Computed values

Calculations on CaFe2Ga3 (Cmcm) with DFT (r2SCAN) yield a nearest-neighbour bond length d(Fe–Ga) of 2.46 Å and a nearest-neighbour bond length d(Ca–Ga) of 3.11 Å. With DFT (r2SCAN), we obtain for Cr2EuKO8 (C2/m, #12) a V/N of 17.5 A^3/atom. Calculations on La2MgPd4Al3 (P-4m2) with DFT (r2SCAN) yield a V/N of 20.2 A^3/atom. With DFT (r2SCAN), we obtain for LaO6Pu2 (Immm, #71) a formation energy of -3.46 eV/atom. Calculations on CdCr2NdO8 (I-4m2, #119) with r2SCAN+U yield an average electron effective mass of 1.80 mₑ. Calculations on Al2CaS2Se2 (Cccm, #66) with DFT (r2SCAN) yield a Bader volume averaged over Ca sites of 14.9 Å^3, a Bader volume averaged over Al sites of 5.5 Å^3, a Bader volume averaged over Se sites of 36.4 Å^3 and a Bader volume averaged over S sites of 32.8 Å^3. With r2SCAN+rVV10, we obtain for C14H10N4S2 (P2_1/c, #14) a Bader volume averaged over C sites of 10.1 Å^3, a Bader volume averaged over H sites of 5.9 Å^3, a Bader volume averaged over N sites of 13.3 Å^3 and a Bader volume averaged over S sites of 27.3 Å^3. With DFT (r2SCAN), we obtain for Ce3NiPb2Pt2Sn (Amm2, #38) a Pt 5d orbital occupancy per atom of 8.9, an occupied Pt 5d band centre relative to EF of -3.56 eV, a Pb 6s orbital occupancy per atom of 1.5, an occupied Pb 6s band centre relative to EF of -8.97 eV, a Pb 6p orbital occupancy per atom of 2.7 and an occupied Pb 6p band centre relative to EF of -2.68 eV.